{"formula": "Ti2NbSiC4", "sg": "P3m1", "xc": "DFT-PBEsol", "average volume per atom [Å³/atom]": 12.4}
{"formula": "WRu2Cu", "sg": "Cmcm", "xc": "MACE-MPA-0 (machine-learned potential)", "remark": "without LO-TO splitting", "highest phonon wavenumber at q = 0 (without LO–TO splitting) [1/cm]": 235}
{"formula": "SiGe2", "sg": "P-3m1", "xc": "v2-sregTM", "theoretical E_gap [eV]": 0.60}
{"formula": "In2GaN3", "sg": "P-3m1", "case": "-1% biaxial strain in the (0001) plane", "xc": "PET-OMat-S+D3(BJ) (machine-learned potential)", "directionally averaged lattice thermal conductivity κL at 300 K [W/m·K]": 5.307, "lattice thermal conductivity κ⊥ (normal to c) at 300 K [W/m·K]": 5.075, "lattice thermal conductivity in the c direction at 300 K [W/m·K]": 5.769, "average lattice thermal conductivity of the isotopically pure crystal at 300 K [W/m·K]": 5.314}
{"formula": "MgGeP2", "sg": "I-42d", "xc": "vdW-DF-cx", "formation energy [eV atom⁻¹]": -0.28}
{"formula": "CaBa2O3", "sg": "C2/c", "xc": "hybrid DFT (HSE06)", "theoretical E_gap [eV]": 4.52}
{"formula": "W6Ta", "sg": "R-3m", "xc": "GFN1-xTB (tight binding)", "remark": "without LO-TO splitting", "highest phonon wavenumber at q = 0 (without LO–TO splitting) [1/cm]": 225}
{"formula": "Sc2ZrGa", "sg": "P4/mmm", "xc": "hybrid DFT (HSE06)", "Debye characteristic temperature from elastic data [K]": 394.2}